Calculated properties

Formula & Case & Functional & Remark & Result \\
\hline
the reaction CCHCHO* → CHCHC* + O* on Pt(111) & - & rev-vdW-DF2 & - & length of the breaking C-O bond in the transition state 2.51 angstrom; transition-state imaginary-mode wavenumber with immobile slab atoms, sign dropped 180 cm^-1; Bader charge on the adsorbate in the transition state (net) -0.78 e; zero-point energy correction to the forward activation energy -0.08 eV \\
CO$_2$* → CO* + O* on the Sc/Si-terminated ScSi(010) surface (lattice constants c < a < b) & - & rev-vdW-DF2 & the saddle has no imaginary mode on a rigid slab & length of the breaking C-O bond in the transition state 1.54 angstrom; Bader charge on the adsorbate in the transition state (net) -2.08 e; zero-point energy correction to the forward activation energy -0.05 eV \\
the reaction HCHO* → CH2* + O* on Mo(110) precovered with 12.5 CO per nm² & 1.12 nm² cell & rev-vdW-DF2 & - & length of the breaking C-O bond in the transition state 1.97 angstrom; transition-state imaginary-mode wavenumber with immobile slab atoms, sign dropped 369 cm^-1; Bader charge on the adsorbate in the transition state (net) -1.07 e; zero-point energy correction to the forward activation energy -0.10 eV \\
the reaction HCOO* → HCO* + O* on Rh(100) & - & rev-vdW-DF2 & - & length of the breaking C-O bond in the transition state 1.93 angstrom; transition-state imaginary-mode wavenumber with immobile slab atoms, sign dropped 395 cm^-1; Bader charge on the adsorbate in the transition state (net) -0.87 e; zero-point energy correction to the forward activation energy -0.08 eV \\
decomposition of HCHO* to CH$_2$* + O* over Ru(0001) in the presence of coadsorbed cyclopentadienyl (Cp) at 1.9 nm⁻² & 1.59 nm² surface supercell & rev-vdW-DF2 & - & length of the breaking C-O bond in the transition state 2.02 angstrom; transition-state imaginary-mode wavenumber with immobile slab atoms, sign dropped 445 cm^-1; Bader charge on the adsorbate in the transition state (net) -0.92 e; zero-point energy correction to the forward activation energy -0.01 eV \\
the reaction HCOOH* → HCO* + OH* on Ir(111) precovered with 1.9 (MeCp) per nm² & 1.61 nm² cell & rev-vdW-DF2 & - & length of the breaking C-O bond in the transition state 1.93 angstrom; transition-state imaginary-mode wavenumber with immobile slab atoms, sign dropped 233 cm^-1; Bader charge on the adsorbate in the transition state (net) -0.68 e; zero-point energy correction to the forward activation energy -0.02 eV \\